1. cubic aluminum antimonide (AlSb) in #216, tensile loading in the [110] direction, uniaxial stress state: HSE06 on r2SCAN geometries (remark: on a coarse k-mesh that may miss the band edges) band gap at the r2SCAN maximum stress 0.00 eV
2. rhombohedral gallium(III) oxide (Ga$_2$O$_3$) in #167, (0001) cleavage, corundum structure, cleaved between layers 0.60 Å apart, both surfaces Ga-terminated: r2SCAN (remark: on a k-mesh that may miss the band edges) calculated E$_g$ (rigid opening δ = 1.05 Å) 1.70 eV, calculated E$_g$ (rigid opening δ = 1.4 Å) 1.14 eV, calculated E$_g$ (rigid opening δ = 1.9 Å) 0.66 eV, calculated E$_g$ (rigid opening δ = 2.6 Å) 0.39 eV, calculated E$_g$ (rigid opening δ = 3.6 Å) 0.39 eV
3. BN in P63mc, wurtzite structure, in tension along [0001], other stresses relaxed: HSE06 on r2SCAN geometries (remark: on a coarse k-mesh that may miss the band edges) band gap at the r2SCAN maximum stress 6.78 eV
4. tetragonal titanium dioxide (TiO$_2$) in #136, (111) cleavage, rutile-type, corrugated cut interlocking by 0.24 Å, O-terminated on both sides: r2SCAN (remark: this cut was chosen for its relaxed work, and a flat one may break fewer bonds; on a k-mesh that may miss the band edges) calculated E$_g$ (rigid opening δ = 0.15 Å) 2.14 eV, calculated E$_g$ (rigid opening δ = 0.3 Å) 1.97 eV, calculated E$_g$ (rigid opening δ = 0.45 Å) 1.76 eV, calculated E$_g$ (rigid opening δ = 0.52 Å) 1.68 eV, calculated E$_g$ (rigid opening δ = 0.6 Å) 1.56 eV, calculated E$_g$ (rigid opening δ = 0.8 Å) 1.32 eV
5. SnS2 in P-3m1, cleavage on the (10-10) plane, 1T polytype, cut between atomic planes 1.06 Å apart, with S outermost on both sides: r2SCAN+rVV10 (remark: on a k-mesh that may miss the band edges) calculated E$_g$ (rigid opening δ = 1.05 Å) 1.20 eV, calculated E$_g$ (rigid opening δ = 1.4 Å) 1.10 eV, calculated E$_g$ (rigid opening δ = 1.9 Å) 1.06 eV, calculated E$_g$ (rigid opening δ = 2.6 Å) 1.07 eV, calculated E$_g$ (rigid opening δ = 3.6 Å) 1.11 eV
6. InAs in F-43m, in shear on (001) along [100], other stresses relaxed: r2SCAN (remark: on a k-mesh that may miss the band edges) calculated energy gap E$_g$ at a shearing strain of 17.5% 0.00 eV, calculated energy gap E$_g$ at a shearing strain of 21% 0.00 eV, calculated energy gap E$_g$ at a shearing strain of 24.5% 0.00 eV, calculated energy gap E$_g$ at a shearing strain of 28% 0.00 eV, calculated energy gap E$_g$ at a shearing strain of 29.8% 0.00 eV, calculated energy gap E$_g$ at a shearing strain of 30.6% 0.00 eV
7. indium phosphide (InP) in #216, ordered alloy with Mg substituting for 1 of 8 In atoms, electrically neutral F$\bar{4}$3m cell of In$_7$MgP$_8$, tensile test along [111], fully relaxed apart from the imposed strain: HSE06 on r2SCAN geometries (remark: on a coarse k-mesh that may miss the band edges) E$_g$ at the highest stress reached in r2SCAN (highest filled to lowest empty state, 0 if the impurity supplies carriers) 0.00 eV
8. HfO2 in Pca21, polar orthorhombic structure, axes b < c < a, in tension along [010], other stresses relaxed: r2SCAN (remark: on a k-mesh that may miss the band edges) calculated bandgap under a tensile strain of 0% 4.94 eV, calculated bandgap under a tensile strain of 1% 4.92 eV, calculated bandgap under a tensile strain of 2.5% 4.85 eV, calculated bandgap under a tensile strain of 5% 4.73 eV, calculated bandgap under a tensile strain of 7.5% 4.54 eV, calculated bandgap under a tensile strain of 10% 4.21 eV
9. cubic boron arsenide (BAs) in #216, tensile loading in the [221] direction, uniaxial stress state: HSE06 on r2SCAN geometries (remark: on a coarse k-mesh that may miss the band edges) band gap at the r2SCAN maximum stress 0.58 eV
10. cubic barium fluoride (BaF$_2$) in #225, cubic fluorite phase, [110] tensile loading, zero lateral and shear stresses: HSE06 on r2SCAN geometries (remark: past the first instability in r2SCAN; on a coarse k-mesh that may miss the band edges) band gap at the r2SCAN maximum stress 7.79 eV
11. tetragonal BTO (BaTiO$_3$) in #99, (110) cleavage, tetragonal perovskite, cut through one atomic plane with its atoms divided between the two faces, O-terminated on both: r2SCAN (remark: in r2SCAN the structure is unstable, or nearly so, even before it's strained; this cut was chosen for its relaxed work, and a flat one may break fewer bonds; on a k-mesh that may miss the band edges) calculated E$_g$ (rigid opening δ = 1.05 Å) 1.62 eV, calculated E$_g$ (rigid opening δ = 1.4 Å) 1.57 eV, calculated E$_g$ (rigid opening δ = 1.9 Å) 1.40 eV, calculated E$_g$ (rigid opening δ = 2.6 Å) 1.31 eV, calculated E$_g$ (rigid opening δ = 3.6 Å) 1.27 eV
12. GaAs in F-43m, ordered alloy with Sb on 1 of 8 As sites, neutral Ga8As7Sb cell of symmetry F-43m, in shear on (111) along [11-2], other stresses relaxed: HSE06 on r2SCAN geometries (remark: on a coarse k-mesh that may miss the band edges) E$_g$ at the highest stress reached in r2SCAN (highest filled to lowest empty state, 0 if the impurity supplies carriers) 0.00 eV
13. tetragonal zirconium dioxide (ZrO$_2$) in #137, (001) cleavage, tetragonal polymorph, symmetric O termination, cut between layers 0.56 Å apart: r2SCAN (remark: on a k-mesh that may miss the band edges) calculated E$_g$ (rigid opening δ = 0.15 Å) 4.34 eV, calculated E$_g$ (rigid opening δ = 0.3 Å) 4.09 eV, calculated E$_g$ (rigid opening δ = 0.45 Å) 3.94 eV, calculated E$_g$ (rigid opening δ = 0.6 Å) 3.87 eV, calculated E$_g$ (rigid opening δ = 0.8 Å) 3.86 eV, calculated E$_g$ (rigid opening δ = 1.05 Å) 3.90 eV
14. hexagonal chromium disilicide (CrSi$_2$) in #180, (0001) cleavage, C40 structure, cleaved between layers 2.10 Å apart, both surfaces terminated by Cr and Si: r2SCAN (remark: on a k-mesh that may miss the band edges) calculated E$_g$ (rigid opening δ = 0.15 Å) 0.53 eV, calculated E$_g$ (rigid opening δ = 0.3 Å) 0.36 eV, calculated E$_g$ (rigid opening δ = 0.45 Å) 0.20 eV, calculated E$_g$ (rigid opening δ = 0.6 Å) 0.06 eV, calculated E$_g$ (rigid opening δ = 0.8 Å) 0.00 eV, calculated E$_g$ (rigid opening δ = 1.05 Å) 0.06 eV
15. hexagonal beryllium oxide (BeO) in #186, WZ, (10$\bar{1}$0)[$\bar{1}$2$\bar{1}$0] shear loading, other σ$_{ij}$ = 0: HSE06 on r2SCAN geometries (remark: on a coarse k-mesh that may miss the band edges) band gap at the r2SCAN maximum stress 8.51 eV